DFT results

Cr$_2$Am(P$_2$O$_7$)$_2$ [P$\bar{1}$, no. 2] was studied in r²SCAN+U, where its average atomic basin volume of chromium from Bader analysis equals 7.6 Å³, its average atomic basin volume of americium from Bader analysis equals 22.6 Å³, its average atomic basin volume of phosphorus from Bader analysis equals 2.8 Å³ and its average atomic basin volume of oxygen from Bader analysis equals 14.7 Å³.
Within r2SCAN, intermetallic La$_5$Ga$_3$ [I4/mcm, no. 140] is found to have an average atomic basin volume of lanthanum from Bader analysis of 28.5 Å³ and an average atomic basin volume of gallium from Bader analysis of 32.3 Å³.
Within r²SCAN+rVV10, C$_{13}$H$_9$F$_4$I$_2$NOS [P2$_1$, no. 4] is found to have an average atomic basin volume of carbon from Bader analysis of 10.2 Å³, an average atomic basin volume of hydrogen from Bader analysis of 6.2 Å³, an average atomic basin volume of oxygen from Bader analysis of 17.2 Å³, an average atomic basin volume of nitrogen from Bader analysis of 16.8 Å³, an average atomic basin volume of sulfur from Bader analysis of 15.2 Å³ and an average atomic basin volume of iodine from Bader analysis of 43.1 Å³.
Within r2SCAN, Li$_2$MnZrS$_4$ (lithium manganese zirconium sulfide) [P2/m, no. 10] is found to have an average atomic basin volume of lithium from Bader analysis of 3.7 Å³, an average atomic basin volume of manganese from Bader analysis of 11.3 Å³, an average atomic basin volume of zirconium from Bader analysis of 12.3 Å³ and an average atomic basin volume of sulfur from Bader analysis of 28.0 Å³.